Computed values

WC-type molybdenum mononitride in P-6m2, hexagonal by WC → density of states within about 0.2 eV of the Fermi level 0.559 states/eV per atom, mean Fermi velocity 6.139 10⁵ m/s
trigonal Pb2CoSe2Te in P3m1, trigonal by PBE → density of states within about 0.2 eV of the Fermi level 0.367 states/eV per atom
hexagonal dinickel silicide by LDA → density of states within about 0.2 eV of the Fermi level 0.535 states/eV per atom
ZnB4Ge in Pmmm by r²SCAN → density of states within about 0.2 eV of the Fermi level 0.197 states/eV per atom
orthorhombic Cu3Ni3In2Sb2 (copper nickel indium antimonide) in Pmm2, orthorhombic, keeping the Pd3Ni3In2Sb2 lattice by LAK → density of states within about 0.2 eV of the Fermi level 0.364 states/eV per atom
cubic Mo3Ir intermetallic in Pm-3n, cubic, (110) plane strained biaxially by +0.75% by LDA → density of states within about 0.2 eV of the Fermi level 1.232 states/eV per atom
TiVO4 (titanium vanadium oxide), 2D form, uniaxially strained in-plane by +0.75%, normal to a shortest lattice vector by PBE → density of states within about 0.2 eV of the Fermi level 0.562 states/eV per atom, spin polarisation near the Fermi level 100 %, largest spin moment on one atom 0.972 μB, energy relative to the unstrained cell 0.319 meV/atom, uniaxial stress, positive in tension 0.925 N/m
Pt4GeSi3 in Pm, on the lattice of Ni4GeSi3 by PBEsol → density of states within about 0.2 eV of the Fermi level 0.211 states/eV per atom